Calculated properties

Crystal	Case	Method	Remark	Result
N DB with three Ga back bonds near the Al2SiO5/(0001) GaN interface	1.1 Å into the GaN from interface 2, the N face, (000-1), of GaN against Al2SiO5, total charge 0, reaction: N• + H2 → N-H + H	DFT-r2SCAN	one path at one site in one model; not checked against measurements	reaction energy from separated reactants to separated products -0.12 eV
Al(C2H5)3* → Al(C2H5)2* + C2H5* on the (110) face of NiAl, Al/Ni-terminated, with 1.2 acac nm⁻² preadsorbed	1.64 nm² cell, acac: acetylacetonate	harmonic transition-state theory on r2SCAN+rVV10//rev-vdW-DF2	the same calculation in rev-vdW-DF2 missed its lab check on clean surfaces' barriers; may be too fast, as any rise to the separated fragments isn't counted	log10 of the forward rate constant in s⁻¹ (200 °C) 9.9; log10 of the forward rate constant in s⁻¹ (300 °C) 10.4; log10 of the forward rate constant in s⁻¹ (400 °C) 10.7; log10 of the reaction probability per collision from the gas (300 °C, if the layer doesn't block it) 0.0